First-principles data

Q: What does r2SCAN + transition-state theory with a kT/h prefactor give for O-vacancy defect near the interface between GeO2 and Ge(001) (0.6 Å into the amorphous GeO2 from interface 1, total charge 0, reaction: among the atoms of Ge-Ge + NH3, a step that breaks N-H and forms Ge-H) (remark: one path at one site in one model; a more direct path may be much lower; an end point may not be fully relaxed; not checked against measurements)?
A: The log10 of the zero-point-corrected reverse rate per second (at 125 °C) is 9.8 and the log10 of the zero-point-corrected reverse rate per second (at 400 °C) is 11.3.

Q: What does HSE06 + transition-state theory with a kT/h prefactor give for a near-interface Si dangling bond with three Si back-bonds at HfO2/Si(001) (0.6 Å into the Si from interface 1, the upper (001) face of Si against HfO2, total charge 0, reaction: Si-H + HF → Si-F + H2) (remark: one path at one site in one model; an end point may not be fully relaxed; more than one step, with one saddle converged; the path dips below its end; not checked against measurements)?
A: The log10 of the zero-point-corrected reverse rate per second (at 125 °C) is -8.7 and the log10 of the zero-point-corrected reverse rate per second (at 400 °C) is 0.3.

Q: What does r2SCAN+rVV10 + transition-state theory with a kT/h prefactor give for an O vacancy near the interface of SiO2 on the polar faces of 4H-SiC (3.5 Å into the amorphous SiO2 from interface 1, the Si face, (0001), of 4H-SiC against SiO2, total charge 0, reaction: Si-Si + a free H atom → Si• + H-Si, or a bridge of H) (remark: one path at one site in one model; the products have a lower arrangement; not checked against measurements)?
A: The log10 of the zero-point-corrected reverse rate per second (at 125 °C) is -10.1 and the log10 of the zero-point-corrected reverse rate per second (at 400 °C) is -0.5.

Task: estimate the HSE06 + transition-state theory with a kT/h prefactor result for V_O near the interface of m-HfO2 (001) over amorphous SiO2 (0.5 Å into the monoclinic HfO2 from interface 2, total charge 0, reaction: the O vacancy + H2 → 2 H on its cations) (remark: one path at one site in one model; not checked against measurements).
Answer: log10 of the zero-point-corrected reverse rate per second (at 125 °C) -18.6 and log10 of the zero-point-corrected reverse rate per second (at 400 °C) -5.5